PbZn5S6 (P3m1) by MS2 => electron band mass 0.89 m_0
rhombohedral Al3Ga3WO12 (R3, no. 146) by PET-OMat-S+D3(BJ) (machine-learned potential) => cell volume per atom 9.7 Å³/atom